Simulation summary

Ru6CoAg (P4/mmm), neutral antisite Ag on the Co sublattice (Ag_Co), 32-atom cell | DFT (PBEsol) | electronic DOS in a window of about ±0.4 eV centered on the Fermi energy 1.335 states/eV per atom
Sr2CaAg2Al7 (C2/m), neutral vacant Sr site (Va_Sr), 36-atom cell | vdW-DF-cx | electronic DOS in a window of about ±0.4 eV centered on the Fermi energy 0.428 states/eV per atom